Computed values

At the HSE06 level, TaTiN (P4/nmm) shows a ΔE_f of -0.8 eV/atom.

At the r2SCAN level, Ca3GeO5 (P-43m) shows a ΔE_f of -2.8 eV/atom.

According to PET-OMat-S (machine-learned potential), Zn3SiGe2P6 (C2) has a ΔE_f of -0.2 eV/atom.

At the LDA level, NaRhSe2 (R-3m) shows a ΔE_f of -0.7 eV/atom.

At the r2SCAN level, Hg6S2TeSe3 (P1) shows a ΔE_f of -0.2 eV/atom.

At the r2SCAN level, Sc2AlHg (Fm-3m) shows a ΔE_f of -0.5 eV/atom.

According to PET-OMAD-S (machine-learned potential), TiRuCN (R-3m) has a ΔE_f of -0.4 eV/atom.

According to HSE06, NbVN2 (P3m1) has a ΔE_f of -0.8 eV/atom.

According to SCAN+rVV10, BaSrPd2Ge6 (Amm2) has a ΔE_f of -0.7 eV/atom.

According to SevenNet-l3i5+D3(BJ) (machine-learned potential), ScGaCO (R-3m) has a ΔE_f of -1.5 eV/atom.

According to r2SCAN, HfAuSn (F-43m) has a ΔE_f of -0.3 eV/atom.

According to PBEsol, Al4PNSb2 (Amm2) has a ΔE_f of -0.2 eV/atom.

According to rVV10, Hf2NbSb (P4/mmm) has a ΔE_f of -0.3 eV/atom.

According to PET-MAD-S 1.6 (machine-learned potential), Mg2PtZn (Fm-3m) has a ΔE_f of -0.6 eV/atom.

At the RPA@PBEsol level, CrCo3 (Pm-3m) (remark: doubtful: it includes the strain energy of another functional's geometry) shows a ΔE_f of 0.1 eV/atom.

At the PBEsol level, SrPd2Pt2Ag (Imm2) shows a ΔE_f of -0.4 eV/atom.

According to r2SCAN, HfIrCu (Cmcm) has a ΔE_f of -0.7 eV/atom.

According to r2SCAN, Rb3CuI2 (Immm) has a ΔE_f of -1.0 eV/atom.

According to rSCAN, CsMg4Bi3 (P4/mmm) has a ΔE_f of -0.5 eV/atom.

According to RPA@r2SCAN, TaW2Ru (F-43m) has a ΔE_f of 0.0 eV/atom.

According to r2SCAN, Si6GeCSn4 (C2) has a ΔE_f of 0.3 eV/atom.

At the SOGGA11 level, YZn3As3 (P6_3/mmc) (remark: doubtful: it includes the strain energy of another functional's geometry) shows a ΔE_f of -0.7 eV/atom.

At the r2SCAN level, Y2LuGaN (P4/mmm) shows a ΔE_f of -1.1 eV/atom.

At the rMS-RPBEl level, Hf2Zr2C (P-3m1) shows a ΔE_f of -0.4 eV/atom.

According to r2SCAN+D3(BJ), P2Te (P2_1/m) has a ΔE_f of 0.1 eV/atom.

At the PBEsol level, MgGeAs2 (I-42d) shows a ΔE_f of -0.2 eV/atom.

At the LAK level, AuAg2In (I-4m2) (remark: doubtful: it includes the strain energy of another functional's geometry) shows a ΔE_f of 0.0 eV/atom.

According to PBEsol, KB2NbO6 (R-3) has a ΔE_f of -2.5 eV/atom.

At the PBEsol level, Pd6GeSi2 (P-62m) shows a ΔE_f of -0.7 eV/atom.

At the PBEsol level, YZrInAl (P4mm) shows a ΔE_f of -0.4 eV/atom.

At the PBEsol level, TiRhNiAl (F-43m) shows a ΔE_f of -0.8 eV/atom.

According to r2SCAN+SOC, PdAuAgIn (P4_2/mmc) has a ΔE_f of -0.3 eV/atom.